Simulation summary

| formula | symmetry | theory | result |
|---|---|---|---|
| actinium dihydride (AcH₂) | Fm-3m | r²SCAN | mean Bader charge (Ac) 1.67 e; mean Bader charge (H) -0.84 e |
| Eu(SO4)F | Pnma | r²SCAN | mean Bader charge (Eu) 2.31 e; mean Bader charge (S) 4.12 e; mean Bader charge (O) -1.42 e; mean Bader charge (F) -0.77 e |
| CsFSI (CsNS₂O₄F₂) | P2₁/c | r²SCAN | mean Bader charge (Cs) 0.95 e; mean Bader charge (N) -1.76 e; mean Bader charge (S) 3.88 e; mean Bader charge (O) -1.38 e; mean Bader charge (F) -0.72 e |
| RbCeTiSe₄ | P2₁/m | r2SCAN+rVV10 | mean Bader charge (Rb) 0.83 e; mean Bader charge (Ce) 1.83 e; mean Bader charge (Ti) 1.65 e; mean Bader charge (Se) -1.08 e |
| CrFeCo₂ | P4/mmm | r²SCAN | mean Bader charge (Cr) 0.67 e; mean Bader charge (Fe) 0.05 e; mean Bader charge (Co) -0.36 e |
| Ca4BiI5 | C2/m | r2SCAN+rVV10 | mean Bader charge (Ca) 1.48 e; mean Bader charge (Bi) -1.93 e; mean Bader charge (I) -0.80 e |
| Li(NH₃)₂NH₂ | C222₁ | r2SCAN+rVV10 | mean Bader charge (Li) 0.89 e; mean Bader charge (N) -1.26 e; mean Bader charge (H) 0.36 e |
| KTl₂VS₄ | Pmn2₁ | r2SCAN+rVV10 | mean Bader charge (K) 0.83 e; mean Bader charge (Tl) 0.61 e; mean Bader charge (V) 1.62 e; mean Bader charge (S) -0.92 e |
| LaGeTe₃ | P2₁/c | r2SCAN+rVV10 | mean Bader charge (La) 1.76 e; mean Bader charge (Ge) 0.32 e; mean Bader charge (Te) -0.69 e |
| MgZr3N | C2/m | r²SCAN | mean Bader charge (Mg) 1.01 e; mean Bader charge (Zr) 0.33 e; mean Bader charge (N) -2.00 e |
| SrPdF₅ | C2/c | r²SCAN | mean Bader charge (Sr) 1.76 e; mean Bader charge (Pd) 1.63 e; mean Bader charge (F) -0.68 e |
| Sc₂Co | C2/m | r²SCAN | mean Bader charge (Sc) 1.12 e; mean Bader charge (Co) -2.24 e |